DFT results

PET-OMAD-S+D3(BJ) (machine-learned potential) gives an ultrathin sheet of dibismuth tritelluride in R-3m, rhombohedral (1 layer) an energy of cleavage of 0.71 J m⁻².

revPBE gives a neutral Ge vacancy (site 2 of 2) in GeSi5 in P3m1 (48-atom cell, Si-rich) (remark: doubtful: it includes the strain energy of another functional's geometry) a formation energy E_f of 3.31 eV.